Simulation summary

r2SCAN meta-GGA gives a (11-20)-oriented surface of rhombohedral AlAuSr2 in R3m, rhombohedral (6.7 Å film) a surface energy of 0.67 J m-2. EAM (force field) gives a (110)-oriented surface of tetragonal AlCu8 in I4/mmm, tetragonal (10.8 Å film) a surface energy of 1.39 J m-2. HSE06 hybrid DFT predicts that a (100)-oriented surface of orthorhombic BeGeN2 in Pna2_1, orthorhombic (7.7 Å film) has a surface energy of 2.13 J m-2. r2SCAN meta-GGA predicts that a (110)-oriented surface of tetragonal In5Y4Sr in P4/mmm, tetragonal (8.0 Å film) has a surface energy of 0.84 J m-2.